DFT results

Compound	Space group	Functional	Absorption of a small sphere in water (400 to 700 nm) [μm²/μm³]	Absorption of a small sphere in water (700 to 1350 nm) [μm²/μm³]
Pd₈SiBi₂	C2/m, monoclinic	r²SCAN	20	5.2
AcZnAl₃	I4mm, tetragonal	r²SCAN	9.4	4.2
Y₂RhPd₃Ge₄	P4̄m2, tetragonal	r²SCAN	21	5.7
Ca₃MgZn	Cmcm, orthorhombic	r²SCAN	41	5.0
SrPd₃Bi₃	P6₃/m, hexagonal	r2SCAN+rVV10	21	6.7
Y₆Al₂ON	Fm3̄m, cubic	r²SCAN	17	2.9
CaHfSb	P4/nmm, tetragonal	r2SCAN+rVV10	13	5.2
RbOsIrP₂	I4̄m2, tetragonal	r²SCAN	12	4.1